Within r2SCAN, carbon at an interstitial site (C_{i}) in Ge (C_2v configuration in charge state +1, lattice parameters fixed to experiment) is found to have a d_min(C–Ge) at the defect (64-atom host supercell, 1 k-point) of 1.855 angstrom and a total magnetic moment (spin contribution) of 1 μB.
Within RPBE at r2SCAN's lattice, a carbon–germanium defect pair (C_{O}–Ge_{Ga}) in beta-Ga2O3 (C2/m) (charge -1, at a 4-fold site of O and a 4-fold site of Ga, Cs symmetry) is found to have a C-Ge bond distance at the defect site of 1.813 angstrom.